Within MACE-MPA-0 (machine-learned potential), Ag2Rb5KBr4 (C2/m, no. 12) (-2.25% uniaxial strain along [100], other dimensions held) is found to have a strain-induced change in total energy of 1.159 meV/atom and a tension-positive uniaxial stress of -0.388 GPa. Cd6S2Se3Te (Pm) (+1.6% uniaxial strain along [001], other dimensions held) was studied in Stillinger-Weber (force field), where its strain-induced change in total energy equals 2.265 meV/atom and its tension-positive uniaxial stress equals 1.611 GPa. Within DFT-r2SCAN, SrTiV2O8 (P-3m1) (+2.4% biaxial strain in the (11-20) plane) is found to have a strain-induced change in total energy of 6.143 meV/atom and an average in-plane stress (tensile positive) of 2.951 GPa. Within PET-OMAD-S+D3(BJ) (machine-learned potential), M'-yttrium orthotantalate (+3.6% shear strain between [010] and [001]) is found to have a strain-induced change in total energy of 2.935 meV/atom and a shear stress σ_s of 2.193 GPa. KRbBrI (P4/mmm, no. 123) (-0.8% biaxial strain in the (110) plane) was studied in DFT (LDA), where its strain-induced change in total energy equals 0.726 meV/atom and its average in-plane stress (tensile positive) equals -0.381 GPa. Within DFT-PBEsol, FePd7 (Fm-3m) (+1.5% biaxial strain in the (110) plane) is found to have a strain-induced change in total energy of 6.192 meV/atom and an average in-plane stress (tensile positive) of 4.662 GPa. Within DFT-r2SCAN, Ag3Ni2Y3 (P-62m, no. 189) (+2% biaxial strain in the (0001) plane) is found to have a strain-induced change in total energy of 6.335 meV/atom and an average in-plane stress (tensile positive) of 2.237 GPa. Within PET-OMat-S (machine-learned potential), Ir2TiWO8 (Cmm2, no. 35) (-1% biaxial strain in the (100) plane) is found to have a strain-induced change in total energy of 3.887 meV/atom and an average in-plane stress (tensile positive) of -5.623 GPa.